First-principles data

With DFT (PBEsol), we obtain for NbC (No. 225) (on the lattice of HfC) a mean distance to the nearest neighbour of 2.305 Å and a mean distance from the Nb site to its 6 nearest neighbours of 2.305 Å.
Calculations on ScZrTaO6 (P42nm) (+2.25% shear strain between [001] and [110]) with r2SCAN meta-GGA yield a mean distance to the nearest neighbour of 2.017 Å, a shortest distance from Sc to its first shell of neighbours of 2.101 Å and a longest distance from Sc to its first shell of neighbours of 2.148 Å.
Calculations on FeO (I4/mmm) (on the lattice of FeN) with DFT (PBEsol) yield a mean distance to the nearest neighbour of 2.001 Å and a mean distance from the O site to its 6 nearest neighbours of 2.006 Å.
With DFT (PBEsol), we obtain for MnGa2Se4 (I-4) (spins up-down-up-down) a mean distance to the nearest neighbour of 2.433 Å.